When ZnIn5 [#155] (+0.5% biaxial strain parallel to (0001)) is calculated with MACE-MPA-0 (machine-learned potential), the volume is 25.6 Å³/atom.